We ran r2SCAN with semicore states on an In atom (bonded to 4 O at 2.01 to 2.15 Å) in amorphous In-Ga-O with In:Ga = 1:1 (quenched sample no. 6, free of defects) (remark: such values missed their lab check, which had only other elements; a learned potential made the glass) and found that its ¹¹⁵In quadrupolar coupling constant C_Q is 355 MHz.